With DFT-r2SCAN, we obtain for Zn₂TeF₈ in C2/m, no. 12 a conduction-band effective mass 2° off the bc-plane normal of 0.90 m0, an electron effective mass along b of 1.8 m0 and an effective mass mn* for electrons 2° away from the c axis of 2.3 m0.
Calculations on GaIn₅Mg₂ in Cmcm, no. 63 with DFT-r2SCAN yield a ρ × λ (worst axis) of 12.8 ×10⁻¹⁶ Ω m².
With r2SCAN with spin–orbit coupling, we obtain for AcTeF in P6̄m2, no. 187 a r2SCAN band gap with spin-orbit coupling of 1.17 eV.
With r2SCAN with spin–orbit coupling, we obtain for BaPtS₂O₈ in C2/m, no. 12 a valence-band spin splitting Δv of 0.00 meV, a k-linear spin-splitting coefficient of the valence band of 0.00 eV Å, a SOC-induced conduction-band spin splitting of 0.00 meV and a coefficient α of the linear-in-k spin splitting in the conduction band of 0.00 eV Å.
With DFT-r2SCAN, we obtain for Ag₃RhBa₆ in P2₁/c, no. 14 a μ0M of 0.012 T and a spin polarisation P(EF) of -2 %.
With DFT-r2SCAN, we obtain for Zr₂ScC₂ in Immm, no. 71 an absorption cross section per unit volume of a small sphere in water from 400 to 700 nm of 16 μm²/μm³ and an absorption cross section per unit volume of a small sphere in water from 700 to 1350 nm of 8.0 μm²/μm³.
Calculations on Ba₃Te₂O₉ in R3̄c, no. 167 with DFT-r2SCAN yield an electron occupation of the 2p subshell per oxygen atom of 5.1 and an occupied O 2p band center relative to the valence band maximum of -1.83 eV.
Calculations on In₂Pt₂Ca in P2₁/m, no. 11 with DFT-r2SCAN yield a plasma energy ħω_p of 4.46 eV, a Fermi velocity vF (rms) of 6.64 ×10⁵ m/s, a ρ0λ product of 17.4 ×10⁻¹⁶ Ω m², a smallest intraband plasma frequency of 2.85 eV, a maximum plasma energy ħω_p of 5.13 eV and a best-axis ρλ of 13.6 ×10⁻¹⁶ Ω m².
Experimentally, UBr2Cl (phase not stated) has a formation enthalpy of -191.9 kcal/mol (298 K, relative to gaseous Br2 or I2, inferred from tabulated entropies). Calculations on UBr₂Cl in Cmcm, no. 63 with r2SCAN+rVV10 yield an enthalpy of formation of -1.96 eV atom⁻¹.
Calculations on C₁₂H₁₈MnO₁₄S₂ in P1̄, no. 2 with r2SCAN+U+rVV10 yield a C45 of 5.9 GPa, a C46 of 4.2 GPa and a C56 of 2.1 GPa.
With DFT-r2SCAN, we obtain for SrMg5Pt2 in Immm a bulk modulus K of 51 GPa.
With DFT-r2SCAN, we obtain for Ti₄PdS₈ in R3̄m, no. 166 an absorption cross section per unit volume of a small sphere in water from 400 to 700 nm of 17 μm²/μm³ and an absorption cross section per unit volume of a small sphere in water from 700 to 1350 nm of 6.6 μm²/μm³.
With DFT-r2SCAN, we obtain for Nb4MoFe in P4/mmm a magnetic moment per atom of 0.00 μ_B/atom.
With DFT-HSE06, we obtain for NH4La(C2O4)(SO4)·H2O in P21/c a calculated energy gap of 5.24 eV.
Calculations on YCa₄Te₅ in I4/mmm, no. 139 with r2SCAN+rVV10 yield an Im ε_inter at ħω = 3 eV of 3.0 and an Im ε_inter at ħω = 5 eV of 7.8.
Calculations on TlScS2 in R-3m with DFT-r2SCAN yield an in-plane (ab) electron effective mass of 0.79 m0 and an electron effective mass along [001] of 0.86 m0.
Calculations on PbFrI₂Br in P4/mmm, no. 123 with r2SCAN+rVV10 yield a density of states effective mass for electrons of 0.59 m0, an effective density of states in the conduction band at 300 K of 1.1e+19 per cm³, a spacing of the two lowest CBs of 0.00 eV, an effective mass of holes of 0.16 m0, an effective hole mass for density of states calculations of 0.15 m0 and a 300 K effective density of valence-band states NV of 1.5e+18 per cm³.
With DFT-r2SCAN, we obtain for Rh₅Cr₃ in Cmmm, no. 65 an average volume per atom of 13.6 Å^3/atom.
Calculations on ZnSmCsTe₃ in Cmcm, no. 63 with r2SCAN+rVV10 yield a Vzz(Cs) of 2.93 ×10²¹ V/m², a η of the EFG at Cs of 0.53, an absolute value of eQV_zz/h at the cesium nucleus of 0.243 MHz, a highest NQR transition frequency for Cs of 0.051 MHz, a Vzz(Zn) of -2.87 ×10²¹ V/m² and a η of the EFG at Zn of 0.49.
With DFT-r2SCAN, we obtain for Zn₉Pd₂Ba in I4₁/amd, no. 141 a plasma energy ħω_p of 3.51 eV, a Fermi velocity vF (rms) of 3.81 ×10⁵ m/s, a ρ0λ product of 17.1 ×10⁻¹⁶ Ω m², a smallest intraband plasma frequency of 3.44 eV, a maximum plasma energy ħω_p of 3.67 eV and a best-axis ρλ of 15.4 ×10⁻¹⁶ Ω m².
Calculations on Sn₇Rh₂Y₃ in Cmmm, no. 65 with DFT-r2SCAN yield an average Bader volume per Y atom of 17.9 Å^3, an average Bader volume per Rh atom of 23.1 Å^3 and an average Bader volume per Sn atom of 27.1 Å^3.
Calculations on AlBa₂SbTe₅ in Pnma, no. 62 with r2SCAN+rVV10 yield an electron occupation of the 5s subshell per tellurium atom of 1.8, an occupied Te 5s band center relative to the valence band maximum of -10.15 eV, an electron occupation of the 5p subshell per tellurium atom of 4.8 and an occupied Te 5p band center relative to the valence band maximum of -1.58 eV.
Calculations on GaZnNi₂Sc₄ in R3̄m, no. 166 with DFT-r2SCAN yield an unscreened Drude ħω_p of 4.66 eV, a lowest plasmon energy of 13.63 eV, a solar absorptance at zero transmittance of 46 %, a T_vis of a 10 nm film of 38 %, a spectral width of the indefinite-permittivity range of 0.00 eV and an absorptive part ε2 of the interband dielectric function averaged from 800 to 2500 nm of 12.
Calculations on CaMnO2 in P21/m with DFT-HSE06 yield a calculated energy gap of 3.71 eV.